First-principles data

Calculations on a single Mg adatom on the Ag(111) surface with r2SCAN+rVV10 yield a d_TS(ad–Ag), shortest, lowest-barrier hop of 2.63 Å, an adatom height at the transition state of the easiest hop, relative to the clean surface's outermost atom of 2.08 Å, a q_Bader at the saddle point of the easiest hop of 0.96 e and an abs(μ_spin) on the adatom (Hirshfeld, easiest-hop saddle) of 0.00 μB.